crystal, space group, system, theory, remark, result, experimental value
TaW4, No. 87, "neutral W-on-Ta antisite defect, Ta-rich environment, 25 atoms per supercell", SevenNet-l3i5 (machine-learned potential), -, ΔE_f 0.59 eV, -
Ca8PdAu5, No. 82, "neutral Ca self-interstitial, cell size N_atoms = 28", r²SCAN-L, -, density of states within about 0.4 eV of the Fermi energy 0.573 states/eV per atom, -
Ba2O, No. 129, "(1 0 0) slab, 7.6-Å-thick slab", AM05, doubtful: it includes the strain energy of another functional's geometry, specific surface energy 0.40 J/m², -
CaIr2SiGe, No. 129, "neutral Ca vacancy, cell size N_atoms = 30", r²SCAN, -, density of states within about 0.4 eV of the Fermi energy 0.383 states/eV per atom, -
LiBa4Bi3O12, No. 229, -, TASK, doubtful, orientationally averaged effective hole mass (harmonic average) 1.292 m0, -
CuZnRhO4, No. 74, -, PBEsol+DMFT, -, maximum PM-phase persistent d-shell moment 0.921 Bohr magnetons; largest instantaneous d-shell magnetic moment 1.380 Bohr magnetons, -
Nb3Rh7, No. 12, "(1 0 0) slab, 13.7-Å-thick slab", OFR2, doubtful: it includes the strain energy of another functional's geometry, specific surface energy 2.50 J/m², -
Mg3CuAl3Ge2, No. 157, -, GGA-PBEsol, -, density of states within about 0.4 eV of the Fermi energy 0.279 states/eV per atom, -
ThNpO2Se2, No. 74, -, r²SCAN, doubtful: it includes the strain energy of another functional's geometry, mixing enthalpy with respect to P4/nmm NpOSe and P4/nmm ThOSe -31.35 meV atom⁻¹, -
Hf2ZrRu9C3, No. 164, -, GGA-PBEsol, -, density of states within about 0.4 eV of the Fermi energy 0.328 states/eV per atom; mixing enthalpy with respect to Pm-3m HfRu3C and Pm-3m ZrRu3C 0.140 meV atom⁻¹, -
MoReS3Se, No. 8, "neutral S-on-Re antisite defect (next to 6 S), 24-atom simulation cell, with respect to the elemental phases", HSE06+D3(BJ), doubtful: it includes the strain energy of another functional's geometry, ΔE_f 3.29 eV, -
stannite CZTSe, -, -, r²SCAN0, -, calculated E_gap (HOMO-LUMO) 1.465 eV, -
Zr2AgIn, No. 123, "(1 1 0) slab, 6.6-Å-thick slab", HISS, -, calculated bandgap 0.00 eV, -
NiCuAl3, No. 156, -, r²SCAN, -, density of states within about 0.4 eV of the Fermi energy 0.191 states/eV per atom, -
ilmenite-type ZnSnO3, R-3, "Be substituting for Sn, 1 in 8", PBEsol+SOC, -, total spin moment m_s of the cell 1.998 Bohr magnetons; maximum atom-resolved spin moment 0.252 Bohr magnetons; maximum magnitude of the site-projected orbital moment 0.008 Bohr magnetons, -
MgCd3Te4, No. 38, "As at the Te position (next to 2 Cd and 2 Mg), 1 of 16 replaced", r²SCAN+SOC, doubtful: it includes the strain energy of another functional's geometry, substitution energy 1.75 eV, -
C2NH8Br, No. 11, "Te at the Br position, 1 of 4 replaced", rVV10, -, total spin moment m_s of the cell 1 Bohr magnetons; maximum atom-resolved spin moment 0.399 Bohr magnetons, -
ZnGeN2 (zinc germanium nitride), No. 122, "(1 1 0) slab, 6.4-Å-thick slab", WC, -, calculated bandgap 1.41 eV, "ZnGeN2 (Pna21): band gap = 3.4 eV (vapor-liquid-solid grown, photoluminescence)"
LiZrAu4, No. 216, -, rSCAN, doubtful: it includes the strain energy of another functional's geometry, E_form -0.22 eV per atom, -
V2MoCr, No. 225, "(1 1 0) slab, 10.5-Å-thick slab", r²SCAN+rVV10, -, density of states within about 0.2 eV of the Fermi energy 0.972 states/eV per atom, -
Y3Au2Ag3, No. 157, "neutral C interstitial defect, cell size N_atoms = 24", r²SCAN+SOC, -, density of states within about 0.4 eV of the Fermi energy 0.513 states/eV per atom, -
FePt8, -, "thin film exposing the (100) face, approximately 8 Å thick, {110} in cubic notation, with silver replacing the outermost platinum", SCAN+rVV10, -, E_vac − E_F 4.39 eV, -
Zn3Sn2SiO9, No. 5, -, LMBJ, -, calculated bandgap 3.05 eV, -
Ti4N, No. 221, -, GGA-PBEsol, -, density of states within about 0.4 eV of the Fermi energy 0.984 states/eV per atom; G_Hill 90.53 GPa; VRH Young's modulus 230.8 GPa; C11 282.1 GPa; C12 114.7 GPa; C44 95.41 GPa, -
romarchite (tin monoxide), -, "Cd at the Sn position, 1 of 16 replaced", r²SCAN+rVV10, -, cell length a 3.776 angstrom; cell length c 4.719 angstrom; average of the 4 shortest interatomic distances from the doping site 2.313 angstrom; atomic volume change ΔΩ/Ω_0 -1.769 %, -
HfGe, No. 63, "(1 0 0) slab, 9.3-Å-thick slab", r²SCAN, -, E_vac − E_F 4.33 eV, -
LaSc2In3, No. 123, "Ta at the Sc position, 1 of 8 replaced", GGA-PBEsol, -, density of states within about 0.4 eV of the Fermi energy 0.876 states/eV per atom, -
NbMo2Se4Te2, -, "neutral Mo vacancy (next to 6 Se) in a sheet, 27-atom simulation cell, with respect to the elemental phases", GGA-PBEsol, -, ΔE_f 4.78 eV, -
AmSb (americium antimonide), No. 166, "La at the Am position, 1 of 14 replaced", GGA-PBEsol, doubtful, density of states within about 0.4 eV of the Fermi energy 2.183 states/eV per atom, -
In2Al2BAs4P, No. 8, -, PET-OMat-S+D3(BJ) (machine-learned potential), -, average volume per atom 22.0 Å^3/atom, -
Ca2Ge3O8, No. 12, "(1 1 0) slab, 5.1-Å-thick slab", rigid-ion Morse (force field), -, specific surface energy 1.17 J/m², -
MgIn2, No. 8, "(0 1 0) slab, 6.7-Å-thick slab", HSEsol, -, E_vac − E_F 3.95 eV, -